DFT results

Cs4AcU3Se8 (R-3m)
functional: r2SCAN+rVV10
cell volume per atom: 35.3 A^3/atom

AuGa4Te7 (Pmn21)
functional: r2SCAN+rVV10
cell volume per atom: 33.5 A^3/atom

ZnVAs2O7 (P21/c)
functional: r2SCAN+U
cell volume per atom: 12.9 A^3/atom

DyAgSn (P63mc)
functional: r2SCAN meta-GGA
cell volume per atom: 23.6 A^3/atom

Ba2DyAg5S6 (C2/m)
functional: r2SCAN meta-GGA
cell volume per atom: 23.2 A^3/atom

KNaFe2Cl6 (C2/c)
functional: r2SCAN+U+rVV10
cell volume per atom: 25.6 A^3/atom

Ag2CoF6 (P21/c)
functional: r2SCAN+U
cell volume per atom: 14.2 A^3/atom

AgAuSe (P21)
functional: r2SCAN+rVV10
cell volume per atom: 22.6 A^3/atom

Sr6BiSb2I3 (C2/m)
functional: r2SCAN+rVV10
cell volume per atom: 39.6 A^3/atom

Sc6BiSb3As2 (C2/m)
functional: r2SCAN meta-GGA
cell volume per atom: 24.0 A^3/atom

BaFeNpO5 (C2/c)
functional: r2SCAN+U
cell volume per atom: 16.1 A^3/atom

Mg5Sn6 (Immm)
functional: r2SCAN meta-GGA
cell volume per atom: 24.6 A^3/atom

Cr2FeGeN (Pmm2)
functional: r2SCAN meta-GGA
cell volume per atom: 12.2 A^3/atom

NdPm2SmN4 (P2/m)
functional: r2SCAN meta-GGA
cell volume per atom: 16.6 A^3/atom

FePd2Pt (P4/mmm)
functional: r2SCAN meta-GGA
cell volume per atom: 14.4 A^3/atom

FeCo2Ge4 (C2/m)
functional: r2SCAN meta-GGA
cell volume per atom: 14.5 A^3/atom